First-principles data

With rev-vdW-DF2, we obtain for monoclinic Ta2Hf2Se7Te (space group Pm) a density of states within about 0.4 eV of the Fermi level of 0.400 states/eV per atom.
Calculations on orthorhombic AlIr6Cd5 (space group Immm) with WC yield a density of states within about 0.4 eV of the Fermi level of 0.862 states/eV per atom.